{"compound": "ordered W0.75Mo0.25Te2", "space_group": "P-6m2, No. 187", "method": "rev-vdW-DF2", "volume [Å³/atom]": 26.8}